First-principles data

r²SCAN+rVV10 gives the removal of one surface atom as Ru(g) on initially bare Ru(10-10), after adsorbing 2.2 Br per nm² (0.92 nm² cell) (remark: not checked against measurements; an upper bound; its electronic state is in doubt; r2SCAN+rVV10's magnetism here may be an artefact) an E$_{removal}$ (easiest site found, any ligands from the surface) of 7.95 eV.
RPBE//r²SCAN+rVV10 gives the removal of one surface atom as SiF4(g) on SiO$_{2}$(0001) α-quartz surface bearing 9.7 F atoms per square nanometre, after each of 4.2 O atoms per square nanometre was swapped for 2 F atoms (simulation cell with a 1.44 nm² cross-section parallel to the surface) (remark: not checked against measurements; an upper bound) an E$_{removal}$ (easiest site found, any ligands from the surface) of 0.50 eV.
r²SCAN+rVV10 gives the removal of one surface atom as GeH(g) on H-terminated Ge(100)-(2×1) (one H on each dimer atom) after adsorption of 6.3 O per nm² (simulation cell with a 1.28 nm² cross-section parallel to the surface) (remark: not checked against measurements; a rebuilt layer, which a real surface needn't reach; an upper bound) an E$_{removal}$ (easiest site found, any ligands from the surface) of 5.21 eV.
RPBE//r²SCAN+rVV10 gives the removal of one surface atom as Rh(g) on Rh(100) surface carrying 3.5 adsorbed bromine atoms per nm², with no termination before adsorption (simulation cell with a 1.15 nm² cross-section parallel to the surface) (remark: not checked against measurements; an upper bound) an E$_{removal}$ (easiest site found, any ligands from the surface) of 5.25 eV.
r²SCAN+rVV10 predicts that the removal of one surface atom as Pd(g) on Pd(111) surface carrying 7.6 adsorbed chlorine atoms per nm², with no termination before adsorption (simulation cell with a 0.79 nm² cross-section parallel to the surface) (remark: not checked against measurements; an upper bound; its electronic state is in doubt; r2SCAN+rVV10's magnetism here may be an artefact) has an E$_{removal}$ (easiest site found, any ligands from the surface) of 4.84 eV.
r²SCAN+rVV10 gives the removal of one surface atom as NO(g) on initially clean ZrN(100) with 4.8 nm⁻² N exchanged for O (simulation cell with a 0.84 nm² cross-section parallel to the surface) (remark: not checked against measurements; an upper bound) an E$_{removal}$ (easiest site found, any ligands from the surface) of 10.94 eV.
rev-vdW-DF2//r²SCAN+rVV10 gives the removal of one surface atom as GaCl3(g) on Cl-covered In$_{0.5}$Ga$_{0.5}$As(110) at a coverage of 2.7 Cl atoms/nm², starting from the clean surface (simulation cell with a 1.46 nm² cross-section parallel to the surface) (remark: not checked against measurements; a rebuilt layer, which a real surface needn't reach; an upper bound; the alloy is an ordered stand-in) an E$_{removal}$ (easiest site found, any ligands from the surface) of 2.70 eV.
rev-vdW-DF2//r²SCAN+rVV10 predicts that the removal of one surface atom as CCl4(g) on 4H-SiC(11-20), clean before adsorbing 11.2 Cl nm⁻² (simulation cell with a 1.07 nm² cross-section parallel to the surface) (remark: not checked against measurements; a rebuilt layer, which a real surface needn't reach; an upper bound) has an E$_{removal}$ (easiest site found, any ligands from the surface) of 7.81 eV.